Computed values

1. intermetallic Mg₅AuZn₂ (I4/mcm, No. 140), Hg substituting for Au, 12.5% Hg-doped: r²SCAN density of states within about 0.4 eV of the Fermi energy 0.299 states/eV per atom
2. Zr3Pd2Al (P4/mmm), Ta substituting for Zr (next to 4 Al, 4 Pd and 4 Zr), 1 in 12: PBEsol density of states within about 0.4 eV of the Fermi energy 0.854 states/eV per atom